DFT results

Tl2SrF8 (C2/m); DFT-r2SCAN; nearest neighbours (Tl–F) 2.24 Å; nearest neighbours (Sr–F) 2.52 Å